First-principles data

crystal  space group  functional  remark  E_f [eV per atom]
MoZr2TiN4  #65  hybrid DFT (HSE06)  -  -1.41
AgHg2GaTe4  I-42m  PET-OMAD-S+D3(BJ) (machine-learned potential)  -  -0.08
Rb2ZnGeS4  #121  PET-OMAD-S (machine-learned potential)  -  -0.89
ordered In0.75Ga0.25N  #6  DFT (r2SCAN)  -  -0.20
LaZn2Al2  #139  PET-OMat-S (machine-learned potential)  -  -0.46
TiCu2Ga  #123  DFT (r2SCAN)  -  -0.17
PtAlSn  #216  r2SCAN+rVV10  -  -0.70
La2Ir  #164  SCAN  -  -0.75
KCaI3 (potassium calcium iodide)  #148  MS-PBEl  -  -1.68
Sn4PbSe5  #87  PET-OMAD-S (machine-learned potential)  -  -0.46
LiCa2SbO  #123  PBEsol+D3  -  -1.95
ordered CdSe0.6Te0.4  #71  r2SCAN+rVV10  doubtful: it includes the strain energy of another functional's geometry  -0.52